Simulation summary

According to r²SCAN + SOC, rhombohedral HgGaSbTe (R3m) (remark: The undoped crystal's own electrons and holes change the coefficient by 10 μV/K or more up to 10¹⁸ per cm³ at 300 K, up to 10¹⁹ at 600 K and up to 10²⁰ at 900 K, and the second set's often at heavier doping and lower temperature too. Those values, of which some even have their sign reversed, hang on the gap, and on giving electrons and holes the same relaxation time. r2SCAN can close a real gap. HSE06 gives these bands a gap of 0.01 eV) has a undoped conductivity over relaxation time (300 K) of 0.42 ×10¹⁸ per Ω m s, a undoped conductivity over relaxation time (600 K) of 1.3 ×10¹⁸ per Ω m s and a undoped conductivity over relaxation time (900 K) of 2.8 ×10¹⁸ per Ω m s.
According to HSE06 + SOC, chalcopyrite In0.5Ga0.5Sb has a undoped conductivity over relaxation time (300 K) of 0.00045 ×10¹⁸ per Ω m s, a undoped conductivity over relaxation time (600 K) of 0.052 ×10¹⁸ per Ω m s and a undoped conductivity over relaxation time (900 K) of 0.30 ×10¹⁸ per Ω m s.
According to r²SCAN + SOC, Cu2HgSiSe2S2 (C2) (remark: The undoped crystal's own electrons and holes change the coefficient by 10 μV/K or more up to 10¹⁸ per cm³ at 600 K and up to 10¹⁹ at 900 K, and the second set's often at heavier doping and lower temperature too. Those values, of which some even have their sign reversed, hang on the gap, and on giving electrons and holes the same relaxation time. r2SCAN usually makes a gap too narrow. HSE06 gives these bands a gap of 1.19 eV) has a undoped conductivity over relaxation time (best conducting, 300 K) of 0.00036 ×10¹⁸ per Ω m s, a undoped conductivity over relaxation time (best conducting, 600 K) of 0.076 ×10¹⁸ per Ω m s, a undoped conductivity over relaxation time (best conducting, 900 K) of 0.61 ×10¹⁸ per Ω m s, a undoped conductivity over relaxation time (second, 300 K) of 0.00030 ×10¹⁸ per Ω m s, a undoped conductivity over relaxation time (second, 600 K) of 0.073 ×10¹⁸ per Ω m s and a undoped conductivity over relaxation time (second, 900 K) of 0.60 ×10¹⁸ per Ω m s.
According to HSE06 + SOC, orthorhombic Sr2CaP4 (Fdd2) has a undoped conductivity over relaxation time (a, 900 K) of 0.00058 ×10¹⁸ per Ω m s, a undoped conductivity over relaxation time (b, 900 K) of 0.0017 ×10¹⁸ per Ω m s and a undoped conductivity over relaxation time (c, 900 K) of 0.0018 ×10¹⁸ per Ω m s.
At the r²SCAN + SOC level, monoclinic Ba2LaAg5Se6 (C2/m) shows a undoped conductivity over relaxation time (900 K) of 0.00049 ×10¹⁸ per Ω m s.
According to r²SCAN + SOC, orthorhombic Ba2CaBi2 (Cmc21) (remark: The undoped crystal's own electrons and holes change the coefficient by 10 μV/K or more up to 10¹⁸ per cm³ at 900 K, and the second set's often at heavier doping and lower temperature too. Those values hang on the gap, and on giving electrons and holes the same relaxation time. r2SCAN usually makes a gap too narrow. HSE06 gives these bands a gap of 0.95 eV) has a undoped conductivity over relaxation time (a, 600 K) of 0.0022 ×10¹⁸ per Ω m s, a undoped conductivity over relaxation time (a, 900 K) of 0.059 ×10¹⁸ per Ω m s, a undoped conductivity over relaxation time (b, 600 K) of 0.00059 ×10¹⁸ per Ω m s, a undoped conductivity over relaxation time (b, 900 K) of 0.016 ×10¹⁸ per Ω m s, a undoped conductivity over relaxation time (c, 600 K) of 0.0010 ×10¹⁸ per Ω m s and a undoped conductivity over relaxation time (c, 900 K) of 0.025 ×10¹⁸ per Ω m s.
At the r²SCAN + SOC level, orthorhombic BaZnZr2N4 (Cmcm) (remark: The undoped crystal's own electrons and holes change the coefficient by 10 μV/K or more up to 10¹⁹ per cm³ at 900 K, and the second set's often at heavier doping and lower temperature too. Those values hang on the gap, and on giving electrons and holes the same relaxation time. r2SCAN usually makes a gap too narrow. HSE06 gives these bands a gap of 1.49 eV) shows a undoped conductivity over relaxation time (600 K) of 0.0013 ×10¹⁸ per Ω m s and a undoped conductivity over relaxation time (900 K) of 0.042 ×10¹⁸ per Ω m s.
According to HSE06 + SOC, tetragonal TaGa3 (I4/mmm) has a undoped conductivity over relaxation time (300 K) of 83 ×10¹⁸ per Ω m s, a undoped conductivity over relaxation time (600 K) of 86 ×10¹⁸ per Ω m s and a undoped conductivity over relaxation time (900 K) of 94 ×10¹⁸ per Ω m s.
According to r²SCAN + SOC, monoclinic CsAu(NH3) (C2/c) (remark: The undoped crystal's own electrons and holes change the coefficient by 10 μV/K or more up to 10¹⁸ per cm³ at 900 K, and the second set's often at heavier doping and lower temperature too. Those values hang on the gap, and on giving electrons and holes the same relaxation time. r2SCAN usually makes a gap too narrow. HSE06 gives these bands a gap of 1.08 eV) has a undoped conductivity over relaxation time (600 K) of 0.00035 ×10¹⁸ per Ω m s and a undoped conductivity over relaxation time (900 K) of 0.017 ×10¹⁸ per Ω m s.
According to r²SCAN + SOC, trigonal YCu3S3 (P-31m) has a undoped conductivity over relaxation time (a, 900 K) of 0.0012 ×10¹⁸ per Ω m s and a undoped conductivity over relaxation time (c, 900 K) of 0.00066 ×10¹⁸ per Ω m s.
At the HSE06 + SOC level, trigonal Hf2N2S (P-3m1) shows a undoped conductivity over relaxation time (a, 900 K) of 8.2e-05 ×10¹⁸ per Ω m s and a undoped conductivity over relaxation time (c, 900 K) of 7.6e-05 ×10¹⁸ per Ω m s.
According to HSE06 + SOC, AlSiTe3 (P-31m) has a undoped conductivity over relaxation time (a, 900 K) of 0.0015 ×10¹⁸ per Ω m s and a undoped conductivity over relaxation time (c, 900 K) of 0.00072 ×10¹⁸ per Ω m s.
At the r²SCAN + SOC level, hexagonal WC (P-6m2) (remark: The undoped crystal's own electrons and holes change the coefficient by 10 μV/K or more up to 10²¹ per cm³ at 300 K, up to 10²¹ at 600 K and up to 10²¹ at 900 K, and the second set's often at heavier doping and lower temperature too. Those values hang on the overlap, and on giving electrons and holes the same relaxation time. r2SCAN can close a real gap. HSE06 gives these bands no gap) shows a undoped conductivity over relaxation time (a, 300 K) of 160 ×10¹⁸ per Ω m s, a undoped conductivity over relaxation time (a, 600 K) of 160 ×10¹⁸ per Ω m s, a undoped conductivity over relaxation time (a, 900 K) of 170 ×10¹⁸ per Ω m s, a undoped conductivity over relaxation time (c, 300 K) of 170 ×10¹⁸ per Ω m s, a undoped conductivity over relaxation time (c, 600 K) of 170 ×10¹⁸ per Ω m s and a undoped conductivity over relaxation time (c, 900 K) of 170 ×10¹⁸ per Ω m s.
According to HSE06 + SOC, monoclinic Ba2ZnSbP (P21/m) has a undoped conductivity over relaxation time (600 K) of 0.0011 ×10¹⁸ per Ω m s and a undoped conductivity over relaxation time (900 K) of 0.039 ×10¹⁸ per Ω m s.
According to r²SCAN + SOC, hexagonal HfS2 (P63/mmc) (remark: The undoped crystal's own electrons and holes change the coefficient by 10 μV/K or more up to 10¹⁸ per cm³ at 900 K, and the second set's often at heavier doping and lower temperature too. Those values hang on the gap, and on giving electrons and holes the same relaxation time. r2SCAN usually makes a gap too narrow. HSE06 gives these bands a gap of 1.82 eV) has a undoped conductivity over relaxation time (900 K) of 0.0053 ×10¹⁸ per Ω m s.
According to r²SCAN + SOC, triclinic CaAs3 (P-1) (remark: The undoped crystal's own electrons and holes change the coefficient by 10 μV/K or more up to 10¹⁹ per cm³ at 300 K, up to 10²⁰ at 600 K and up to 10²⁰ at 900 K, and the second set's often at heavier doping and lower temperature too. Those values, of which some even have their sign reversed, hang on the overlap, and on giving electrons and holes the same relaxation time. r2SCAN can close a real gap) has a undoped conductivity over relaxation time (300 K) of 2.2 ×10¹⁸ per Ω m s, a undoped conductivity over relaxation time (600 K) of 4.9 ×10¹⁸ per Ω m s and a undoped conductivity over relaxation time (900 K) of 8.5 ×10¹⁸ per Ω m s.
According to r²SCAN + SOC, tetragonal LaCuOSe (P4/nmm) has a undoped conductivity over relaxation time (900 K) of 9.6e-05 ×10¹⁸ per Ω m s.
At the HSE06 + SOC level, orthorhombic MoP2 (Cmc21) shows a undoped conductivity over relaxation time (300 K) of 62 ×10¹⁸ per Ω m s, a undoped conductivity over relaxation time (600 K) of 63 ×10¹⁸ per Ω m s and a undoped conductivity over relaxation time (900 K) of 66 ×10¹⁸ per Ω m s.
At the r²SCAN + SOC level, monoclinic BiSe2 (C2/m) (remark: The undoped crystal's own electrons and holes change the coefficient by 10 μV/K or more up to 10¹⁸ per cm³ at 600 K and up to 10¹⁹ at 900 K, and the second set's often at heavier doping and lower temperature too. Those values hang on the gap, and on giving electrons and holes the same relaxation time. r2SCAN usually makes a gap too narrow. HSE06 gives these bands a gap of 0.70 eV) shows a undoped conductivity over relaxation time (best conducting, 300 K) of 0.00019 ×10¹⁸ per Ω m s, a undoped conductivity over relaxation time (best conducting, 600 K) of 0.065 ×10¹⁸ per Ω m s, a undoped conductivity over relaxation time (best conducting, 900 K) of 0.60 ×10¹⁸ per Ω m s, a undoped conductivity over relaxation time (second, 300 K) of 0.00010 ×10¹⁸ per Ω m s, a undoped conductivity over relaxation time (second, 600 K) of 0.040 ×10¹⁸ per Ω m s and a undoped conductivity over relaxation time (second, 900 K) of 0.43 ×10¹⁸ per Ω m s.
According to r²SCAN + SOC, hexagonal LaZnSn (P63/mmc) (remark: The undoped crystal's own electrons and holes change the coefficient by 10 μV/K or more up to 10²⁰ per cm³ at 300 K, up to 10²¹ at 600 K and up to 10²¹ at 900 K, and the second set's often at heavier doping and lower temperature too. Those values, of which some even have their sign reversed, hang on the overlap, and on giving electrons and holes the same relaxation time. r2SCAN can close a real gap. HSE06 gives these bands no gap) has a undoped conductivity over relaxation time (300 K) of 50 ×10¹⁸ per Ω m s, a undoped conductivity over relaxation time (600 K) of 51 ×10¹⁸ per Ω m s and a undoped conductivity over relaxation time (900 K) of 53 ×10¹⁸ per Ω m s.
According to r²SCAN + SOC, tetragonal Ga2GeTe (I-42d) (remark: The undoped crystal's own electrons and holes change the coefficient by 10 μV/K or more up to 10¹⁸ per cm³ at 900 K, and the second set's often at heavier doping and lower temperature too. Those values hang on the gap, and on giving electrons and holes the same relaxation time. r2SCAN usually makes a gap too narrow. HSE06 gives these bands a gap of 1.00 eV) has a undoped conductivity over relaxation time (a, 600 K) of 0.0059 ×10¹⁸ per Ω m s, a undoped conductivity over relaxation time (a, 900 K) of 0.11 ×10¹⁸ per Ω m s, a undoped conductivity over relaxation time (c, 600 K) of 0.0054 ×10¹⁸ per Ω m s and a undoped conductivity over relaxation time (c, 900 K) of 0.10 ×10¹⁸ per Ω m s.
According to r²SCAN + SOC, orthorhombic AuAlTe2 (Ibam) has a undoped conductivity over relaxation time (600 K) of 0.00013 ×10¹⁸ per Ω m s and a undoped conductivity over relaxation time (900 K) of 0.0066 ×10¹⁸ per Ω m s.
At the HSE06 + SOC level, InF (P4/nmm) shows a undoped conductivity over relaxation time (300 K) of 98 ×10¹⁸ per Ω m s, a undoped conductivity over relaxation time (600 K) of 99 ×10¹⁸ per Ω m s and a undoped conductivity over relaxation time (900 K) of 100 ×10¹⁸ per Ω m s.
At the HSE06 + SOC level, monoclinic SrP3 (C2/m) shows a undoped conductivity over relaxation time (best conducting, 300 K) of 0.0040 ×10¹⁸ per Ω m s, a undoped conductivity over relaxation time (best conducting, 600 K) of 0.21 ×10¹⁸ per Ω m s, a undoped conductivity over relaxation time (best conducting, 900 K) of 1.0 ×10¹⁸ per Ω m s, a undoped conductivity over relaxation time (second, 300 K) of 0.0020 ×10¹⁸ per Ω m s, a undoped conductivity over relaxation time (second, 600 K) of 0.13 ×10¹⁸ per Ω m s and a undoped conductivity over relaxation time (second, 900 K) of 0.64 ×10¹⁸ per Ω m s.
According to r²SCAN + SOC, monoclinic NbO2 (P21/c) (remark: The undoped crystal's own electrons and holes change the coefficient by 10 μV/K or more up to 10¹⁸ per cm³ at 300 K, up to 10²⁰ at 600 K and up to 10²¹ at 900 K, and the second set's often at heavier doping and lower temperature too. Those values, of which some even have their sign reversed, hang on the gap, and on giving electrons and holes the same relaxation time. r2SCAN usually makes a gap too narrow. HSE06 gives these bands a gap of 0.99 eV) has a undoped conductivity over relaxation time (best conducting, 300 K) of 0.012 ×10¹⁸ per Ω m s, a undoped conductivity over relaxation time (best conducting, 600 K) of 0.93 ×10¹⁸ per Ω m s, a undoped conductivity over relaxation time (best conducting, 900 K) of 4.2 ×10¹⁸ per Ω m s, a undoped conductivity over relaxation time (second, 300 K) of 0.0062 ×10¹⁸ per Ω m s, a undoped conductivity over relaxation time (second, 600 K) of 0.51 ×10¹⁸ per Ω m s and a undoped conductivity over relaxation time (second, 900 K) of 2.3 ×10¹⁸ per Ω m s.
According to r²SCAN + SOC, tetragonal Rb2PdI2Br4 (I4/mmm) (remark: The undoped crystal's own electrons and holes change the coefficient by 10 μV/K or more up to 10¹⁸ per cm³ at 300 K, up to 10¹⁹ at 600 K and up to 10²⁰ at 900 K, and the second set's often at heavier doping and lower temperature too. Those values, of which some even have their sign reversed, hang on the gap, and on giving electrons and holes the same relaxation time. r2SCAN usually makes a gap too narrow. HSE06 gives these bands a gap of 0.85 eV) has a undoped conductivity over relaxation time (300 K) of 0.0097 ×10¹⁸ per Ω m s, a undoped conductivity over relaxation time (600 K) of 0.51 ×10¹⁸ per Ω m s and a undoped conductivity over relaxation time (900 K) of 2.6 ×10¹⁸ per Ω m s.
At the r²SCAN + SOC level, orthorhombic Sc2Te3 (Fddd) (remark: The undoped crystal's own electrons and holes change the coefficient by 10 μV/K or more up to 10¹⁹ per cm³ at 300 K, up to 10²⁰ at 600 K and up to 10²⁰ at 900 K, and the second set's often at heavier doping and lower temperature too. Those values, of which some even have their sign reversed, hang on the overlap, and on giving electrons and holes the same relaxation time. r2SCAN can close a real gap. HSE06 gives these bands a gap of 0.26 eV) shows a undoped conductivity over relaxation time (c, 300 K) of 2.7 ×10¹⁸ per Ω m s, a undoped conductivity over relaxation time (c, 600 K) of 5.8 ×10¹⁸ per Ω m s and a undoped conductivity over relaxation time (c, 900 K) of 9.5 ×10¹⁸ per Ω m s.
At the HSE06 + SOC level, rhombohedral CoAuS2 (R-3m) shows a undoped conductivity over relaxation time (a, 600 K) of 6.7e-05 ×10¹⁸ per Ω m s, a undoped conductivity over relaxation time (a, 900 K) of 0.0065 ×10¹⁸ per Ω m s, a undoped conductivity over relaxation time (c, 600 K) of 9.9e-05 ×10¹⁸ per Ω m s and a undoped conductivity over relaxation time (c, 900 K) of 0.0090 ×10¹⁸ per Ω m s.
According to r²SCAN + SOC, orthorhombic Sc2GeS4 (Pnma) has a undoped conductivity over relaxation time (a, 900 K) of 0.00077 ×10¹⁸ per Ω m s, a undoped conductivity over relaxation time (b, 900 K) of 0.0025 ×10¹⁸ per Ω m s and a undoped conductivity over relaxation time (c, 900 K) of 0.0011 ×10¹⁸ per Ω m s.
According to HSE06 + SOC, tetragonal ordered Cd0.5Zn0.5Te (I-42d) has a undoped conductivity over relaxation time (900 K) of 0.00018 ×10¹⁸ per Ω m s.
At the r²SCAN + SOC level, rock salt ZrC (remark: The undoped crystal's own electrons and holes change the coefficient by 10 μV/K or more up to 10²¹ per cm³ at 300 K, up to 10²¹ at 600 K and up to 10²¹ at 900 K, and the second set's often at heavier doping and lower temperature too. Those values, of which some even have their sign reversed, hang on the overlap, and on giving electrons and holes the same relaxation time. r2SCAN can close a real gap. HSE06 gives these bands no gap) shows a undoped conductivity over relaxation time (300 K) of 210 ×10¹⁸ per Ω m s, a undoped conductivity over relaxation time (600 K) of 210 ×10¹⁸ per Ω m s and a undoped conductivity over relaxation time (900 K) of 220 ×10¹⁸ per Ω m s.
According to r²SCAN + SOC, hexagonal TmAuGe (P63mc) (remark: The undoped crystal's own electrons and holes change the coefficient by 10 μV/K or more up to 10²⁰ per cm³ at 300 K, up to 10²⁰ at 600 K and up to 10²⁰ at 900 K, and the second set's often at heavier doping and lower temperature too. Those values, of which some even have their sign reversed, hang on the overlap, and on giving electrons and holes the same relaxation time. r2SCAN can close a real gap) has a undoped conductivity over relaxation time (300 K) of 27 ×10¹⁸ per Ω m s, a undoped conductivity over relaxation time (600 K) of 31 ×10¹⁸ per Ω m s and a undoped conductivity over relaxation time (900 K) of 37 ×10¹⁸ per Ω m s.